HSE06 run on oxygen vacancy with incorporated nitrogen near the interface of amorphous SiO₂ on amorphous InGaZnO₄, model 2, 0.5 Å into the amorphous InGaZnO4 from interface 2 (remark: one site in one model; not checked against measurements) finished: binding energy of N relative to a free N atom (positive if bound), charge state +1 before and after binding = 4.57 eV, binding energy of N relative to a free N atom (positive if bound), charge state 0 before and after binding = 4.76 eV
HISS run on V_O with added N near the a-Al₂O₃/a-InGa₃Zn₂O₈ interface, 0.7 Å into the amorphous Al2O3 from interface 1 (remark: one site in one model; a lower structure may be missing; includes a wider rearrangement of the stack; not checked against measurements) finished: binding energy of N relative to a free N atom (positive if bound), charge state +2 before and after binding = 1.07 eV, E_bind of N (isolated-atom reference, positive = stable against loss of the atom), EF at mid-gap of amorphous InGa₃Zn₂O₈ = 1.31 eV
HSE06 run on V_O with added N near the a-Al₂O₃/a-InGaZnO₄ interface, 1.2 Å into the amorphous Al2O3 from interface 1 (remark: one site in one model; includes a wider rearrangement of the stack; a lower structure may be missing; an unsure charge correction; not checked against measurements) finished: binding energy Eb referenced to an isolated N atom, positive for a bound state, for the Fermi level at the valence band maximum of amorphous InGaZnO₄ = 4.38 eV
HSE06 run on an O vacancy with added N near the interface of amorphous Al2O3 on amorphous SiO2, 0.6 Å into the amorphous Al2O3 from interface 1 (remark: one site in one model; includes a wider rearrangement of the stack; not checked against measurements) finished: binding energy of N relative to a free N atom (positive if bound), Fermi level at the CBM of amorphous Al₂O₃ = 6.92 eV
HSE06 run on an O vacancy with added N near the interface of amorphous HfO2 on amorphous InGaZn4O7, 1.0 Å into the amorphous HfO2 from interface 1 (remark: one site in one model; includes a wider rearrangement of the stack; not checked against measurements) finished: binding energy of N relative to a free N atom (positive if bound), charge state +1 before and after binding = 4.78 eV
r2SCAN run on V_O with added N near the a-HfO₂/a-In₃GaZn₂O₈ interface, 0.0 Å into the amorphous HfO2 from interface 2 (remark: one site in one model; includes a wider rearrangement of the stack; a lower structure may be missing; not checked against measurements) finished: binding energy of N relative to a free N atom (positive if bound), charge state +2 before and after binding = 2.29 eV, binding energy Eb referenced to an isolated N atom, positive for a bound state, for the Fermi level at the valence band maximum of amorphous In₃GaZn₂O₈ = 3.00 eV, E_bind of N (isolated-atom reference, positive = stable against loss of the atom), EF at mid-gap of amorphous In₃GaZn₂O₈ = 2.29 eV, binding energy of N relative to a free N atom (positive if bound), Fermi level at the CBM of amorphous In₃GaZn₂O₈ = 2.50 eV
r2SCAN run on V_O with added N near the a-HfO₂/a-InGa₃Zn₂O₈ interface, 0.1 Å into the amorphous HfO2 from interface 2 (remark: one site in one model; includes a wider rearrangement of the stack; not checked against measurements) finished: binding energy of N relative to a free N atom (positive if bound), charge state +1 before and after binding = 4.18 eV
r2SCAN run on V_O with added N near the a-Al₂O₃/a-InGaZn₄O₇ interface, 2.2 Å into the amorphous InGaZn4O7 from interface 1 (remark: one site in one model; not checked against measurements) finished: binding energy of N relative to a free N atom (positive if bound), charge state +1 before and after binding = 3.68 eV, binding energy of N relative to a free N atom (positive if bound), charge state 0 before and after binding = 4.32 eV, binding energy of N relative to a free N atom (positive if bound), Fermi level at the CBM of amorphous InGaZn₄O₇ = 4.62 eV
HISS run on an O vacancy with added N near the interface of amorphous HfO2 on amorphous In2O3, 1.3 Å into the amorphous In2O3 from interface 1 (remark: one site in one model; a nearby site is lower; a lower state of another sort isn't counted; a lower structure may be missing; includes a wider rearrangement of the stack; not checked against measurements) finished: binding energy of N relative to a free N atom (positive if bound), charge state +2 before and after binding = 2.03 eV
HSE06 run on vacant O site with nitrogen introduced, located close to where amorphous Al₂O₃ meets the (001) face of bixbyite In₂O₃, 5.2 Å into the amorphous Al2O3 from interface 1 (remark: one site in one model; not checked against measurements) finished: binding energy of N relative to a free N atom (positive if bound), charge state 0 before and after binding = 6.51 eV